DFT results

Task: estimate the DFT-r2SCAN result for Ca2Au3ZnGa4 (P-4m2).
Answer: width of the hyperbolic region 0.00 eV and absorptive part ε2 of the interband dielectric function averaged from 800 to 2500 nm 28

Task: estimate the r²SCAN+rVV10 result for C17H14O6 (No. 2).
Answer: average volume per atom 9 Å3/atom

Q: What does DFT-r2SCAN give for IrNb4Ta5 (No. 123)?
A: The (ρλ)_max (worst transport axis) is 14.1 ×10⁻¹⁶ Ω m².

Task: estimate the r²SCAN+U result for VOF2 (No. 1).
Answer: valence band effective density of states Nv at 300 K 4.5e+20 per cm³, ΔE to next VB (same spin) 0.03 eV and energy distance to the opposite-spin VBM 1.60 eV

Task: estimate the DFT-r2SCAN result for Cu5AgAu4 (Pmmm).
Answer: copper 3d density of states at the Fermi energy per eV per copper atom 0.095, silver 4d density of states at the Fermi energy per eV per silver atom 0.053 and gold 5d density of states at the Fermi energy per eV per gold atom 0.092

Q: What does DFT-r2SCAN give for Au6LaSr2 (No. 191)?
A: The Sr-site Vzz is 0.94 ×10²¹ V/m², the electric field gradient asymmetry η at the strontium nucleus is 0.00, the size of the Sr NMR quadrupolar coupling CQ is 6.93 MHz, the frequency of the uppermost Sr NQR line is 1.16 MHz, the La-site Vzz is -1.71 ×10²¹ V/m² and the electric field gradient asymmetry η at the lanthanum nucleus is 0.00.

Q: What does DFT-r2SCAN give for ZnPtTi (No. 164)?
A: The average Bader charge of Ti is 1.55 e, the average Bader charge of Pt is -1.65 e and the average Bader charge of Zn is 0.11 e.

Task: estimate the r²SCAN+rVV10 result for C14H14MnN2O5S2 (No. 15).
Answer: distance to the convex hull 196 meV atom⁻¹, cohesive energy per atom 4.93 eV atom⁻¹ and volumetric mass density 1.78 g/cm³